{"compound": "bixbyite indium sesquioxide", "system": "substitutional Zn impurity at the In site paired with a substitutional N impurity at the O site, charge +3, spin 1/2, on the In site with 6 O at a mean 2.19 Å, about C1 symmetry, nucleus: In with 6 O at 2.10 to 2.24 Å, 3.03 Å from the atom with the most spin", "method": "PBEsol on HSE06 geometries", "remark": "the isotropic part lacks core polarization", "isotropic ¹¹⁵In hyperfine coupling a [MHz]": 165, "axial ¹¹⁵In hyperfine coupling b (A∥ = a + 2b) [MHz]": 7.74}